Calculated properties

With r2SCAN, we obtain for LiPdH (P4/mmm, No. 123) a K_0 of 89 GPa. Calculations on Ga₂Te₅ (P2₁/c, No. 14) with Boltzmann equation in r²SCAN+rVV10 yield a relative coherence contribution to the lattice thermal conductivity at 300 K (BTE, r2SCAN) of 5.01 %, a lattice thermal conductivity anisotropy ratio κ_max/κ_min at 300 K (BTE, r2SCAN) of 3.10, a lattice thermal conductivity along the least conductive direction at 300 K (BTE, r2SCAN) of 0.95 W m⁻¹ K⁻¹, an average phonon broadening relative to mode frequency at 300 K from the BTE with the r2SCAN functional of 1.63 % and a Tr(κ_L)/3 at 300 K from DFT (r2SCAN) and the Boltzmann transport equation of 2.06 W m⁻¹ K⁻¹. With r2SCAN, we obtain for Sn4O7 (P21/c) an enthalpy of formation of -1.76 eV per atom. Calculations on GdScWO₆ (Pna2₁, No. 33) with HSE06 yield a calculated min. direct gap of 4.90 eV. With r2SCAN, we obtain for the (101) surface of YTcB2 (Pnma) a specific surface energy of 2.09 J m⁻². Calculations on Li3UF6 (Cmcm) (compare: mixture) with PBEsol against the same mixture relaxed again yield a formation energy with respect to competing phases (PBEsol) of 37 meV atom⁻¹. Calculations on Li2O2 (Pbca) with r2SCAN yield a density of 2.21 g/cc and a cohesive energy (E_coh) of 3.68 eV per atom. In the lab, Li2O2 (P63/mmc) shows a density of 2.3 g/cm³. Calculations on WC-type MoN (P-6m2) with r2SCAN yield a magnetic moment per atom of 0.00 Bohr magnetons per atom. With G₀W₀@r²SCAN, with spin-orbit coupling where it matters, at 300 K, we obtain for PbNb₂O₆ (Pbcn, No. 60) (start: r²SCAN, carriers: holes) a m*_DOS (holes, G0W0) of 2.20 mₑ. Calculations on CuSbTeSe (R3m, No. 160) with PBEsol yield an average volume per atom of 25.9 Å3/atom. With phonons at Γ and the response to a field (r²SCAN+U), we obtain for Ag4WO5 (I-4) (temperature: 600, bands: hse06, carriers: holes, doping: 19) a relative permittivity ε_r (static, AMSET input) of 7.9 and an effective POP energy of 22 meV. With HSE06, we obtain for MoB2O6 (C2) (remark: without LO-TO splitting) a highest-frequency Γ mode without LO–TO splitting of 1485 1/cm. With r2SCAN, we obtain for Mg3Zr2 (I4/mmm) an average volume per atom of 22.8 Å3/atom. Calculations on CrGe₂ (I4/mmm, No. 139) with r2SCAN yield an average volume per atom of 15.4 Å3/atom. Calculations on CuPd₃O₄ (Pmna, No. 53) (temperature: 300) with HSE06 (remark: without scattering by spins) yield a lattice thermal conductivity along the most conductive direction at 300 K from the Boltzmann transport equation with HSE06 of 76.80 W m⁻¹ K⁻¹, a direction-averaged LTC in the isotopically pure limit at 300 K (phonon BTE at the HSE06 level) of 80.09 W m⁻¹ K⁻¹, an a-axis lattice thermal conductivity at 300 K (BTE, HSE06) of 76.80 W m⁻¹ K⁻¹, a lattice thermal conductivity along the b axis at 300 K from the Boltzmann transport equation with HSE06 of 67.18 W m⁻¹ K⁻¹ and a BTE-predicted c-direction phonon thermal conductivity κ_ph at 300 K in HSE06 of 75.40 W m⁻¹ K⁻¹. With G₀W₀@r²SCAN (with r²SCAN's spin-orbit coupling added), we obtain for Sr₂AlSiBO₇ (P2₁, No. 4) a calculated direct bandgap E_g,dir (G0W0 with SOC) of 7.69 eV and a calculated G₀W₀+SOC gap difference E_g(direct) − E_g(fundamental) of 0.29 eV. With r²SCAN+rVV10, we obtain for RuMo₂Te₄ (P1̄, No. 2) a density of 7.54 g/cc, an energy relative to competing phases of -31 meV atom⁻¹ and a cohesive energy (E_coh) of 4.43 eV per atom. Calculations on TlAg₂RhO₄ (P3̄1m, No. 162) with HSE06 yield an enthalpy of formation of -0.54 eV per atom. Calculations on ZnGa2SnP4 (I-42m) with HSE06+D3 yield a magnetic moment per atom of 0.00 Bohr magnetons per atom. With r²SCAN, from the Fermi surface, we obtain for Ni₃Zn₂Ga (P3̄m1, No. 164) a mean free-carrier plasma frequency ω_pl of 6.49 eV. Calculations on FeB₄(100) surface (P4₂/nmc, No. 137) (no spin) with r2SCAN yield an IP of 5.08 eV. With perturbation theory (r²SCAN), we obtain for InRh₃S₆ (I4₁/amd, No. 141) (temperature: 900, bands: hse06, carriers: holes, doping: 19) a high-frequency dielectric constant used as input to AMSET of 12.6. With the Wannier-Mott model (on r²SCAN's masses and permittivity), we obtain for GeIrSe (P2₁/c, No. 14) (remark: by the Wannier-Mott model) a calculated exciton binding energy included in the optical gap of 0.01 eV. With DD-RSH-CAM with spin-orbit coupling, we obtain for ZnTe (P6₄22, No. 181) a calculated E_g of 1.48 eV. Measurements on ZnTe (F-43m) find a band gap of 2.26 eV (298 K).